DFT results

gas-phase reaction SiH2Br2 + H2O → SiHBr2(OH) + H2
functional: ωB97M(2)//PBE0-D3(BJ)
enthalpy of reaction at 298 K: -94.7 kJ mol⁻¹